DFT results

## reaction Ir(EtCp)(cod)* → Ir(cyclo[CCH2CH2CHCHCH2CH2CH])(EtCp)* + H* on Ir(211) precovered with 7.7 CO per nm², 1.82 nm² cell, cod: 1,5-cyclooctadiene
rev-vdW-DF2 results
remark: this method missed its lab check on clean surfaces' barriers; the barrier may be too high, as the path starts above the reactants' lowest state
intrinsic activation energy of the surface step, from the adsorbed reactant: 1.82 eV

## 4H-SiC, pair made of a titanium atom occupying a silicon lattice site and interstitial oxygen (Ti<sub>Si</sub>–O<sub>i</sub>), 4H polytype, charge +1, spin 1/2, on the quasi-cubic site of Si, about Cs symmetry, nucleus: Ti with 1 O at 1.93 Å and 5 C at 1.97 to 2.83 Å, part of the defect, 2.35 Å from the atom with the most spin
DD-PBE0 on HSE06 geometries results
Voronoi spin population of the atom: 0.139 electrons

## bare Cu(100), ordered monolayer of the thiol C11H22S (R-SH → RS* + ½ H2, R = undec-10-enyl), 3.94 molecules per nm², 1 per cell
rev-vdW-DF2 results
remark: this kind of calculation missed its lab check; without the metal adatoms that real thiolates bind; such changes were mostly too negative
work function change upon coating: -1.20 eV

## one Hf atom on free-standing monolayer GaSe with one Se vacancy in the upper face
HSE06+rVV10 on r²SCAN+rVV10 geometries results
remark: not checked against measurements; a trap on the path costs more to leave; from below, a trap on the path costs more to leave; the highest hop lies on one face, not in the crossing; assumes that the spin changes freely; leaving the opening costs more
E<sub>a</sub> for penetration of the sheet from above, from the landing site: 2.34 eV
E<sub>a</sub> for penetration of the sheet from below, from the landing site: 0.08 eV

## (110) surface of RuAl with 4.0 terrace F per nm², etch step *RuF3 + *F → RuF4(g) (the Ru is an adatom, and takes F from the terrace), 1.00 nm^2 surface supercell
r²SCAN+rVV10 results
remark: not checked against measurements; r2SCAN+rVV10's magnetism here may be an artefact; the open-shell product is less sure
overall reaction energy to the desorbed products: 5.73 eV
energy to desorb the gaseous product: 4.69 eV

## amorphous mixed oxide of indium, gallium and zinc in the atomic proportions 1:2:1, Ga atom (bonded to 4 O; 3.08 Å from the defect) at an O vacancy holding one H (charge -1; as H on metal; the missing O was bonded to 1 In and 2 Ga; nearest metals Ga at 1.9 Å, Ga at 1.9 Å, Zn at 3.0 Å, Ga at 3.1 Å and Ga at 3.2 Å)
HSE06 on r²SCAN geometries results
remark: such values missed their lab check; a learned potential made the glass; it may ionize in a larger cell; metals trap two of the electrons, and in HSE06 such forms are almost never as stable as charge +1; includes a lasting rearrangement of the glass
⁷¹Ga C_Q: 17.4 MHz

## HfO<sub>2</sub> (Pca2<sub>1</sub>), pair made of a titanium atom occupying a hafnium lattice site and interstitial hydrogen (Ti<sub>Hf</sub>–H<sub>i</sub>), charge 0, spin 1/2, about C1 symmetry, nucleus: O with 1 H at 0.97 Å, 1 Ti at 2.15 Å and 2 Hf at 2.25 to 2.29 Å, 2.15 Å from the atom with the most spin
PBEsol on HSE06 geometries results
remark: the electron may be partly the host's own
isotropic part of the ¹⁷O hyperfine tensor: 3.34 MHz
uniaxial hyperfine constant b of the oxygen-17 nucleus (A∥ = a + 2b): -1.26 MHz
¹⁷O quadrupole coupling constant: -5.49 MHz
Voronoi spin population of the atom: 0.009 electrons

## V_O–F complex near the a-La<sub>2</sub>O<sub>3</sub>/a-SiO<sub>2</sub> interface, at a depth of 2.4 Å in amorphous La<sub>2</sub>O<sub>3</sub> from interface 1
DFT (r2SCAN) results
remark: one site in one model; a lower structure may be missing; not checked against measurements
E<sub>bind</sub> (> 0 if bound) relative to interstitial F 5.2 Å into amorphous La<sub>2</sub>O<sub>3</sub>, E<sub>F</sub> at VBM (a-La<sub>2</sub>O<sub>3</sub>): 0.97 eV
binding energy (positive if bound) relative to interstitial F 5.2 Å into the amorphous La<sub>2</sub>O<sub>3</sub>, Fermi level at mid-gap of amorphous La<sub>2</sub>O<sub>3</sub>: 0.97 eV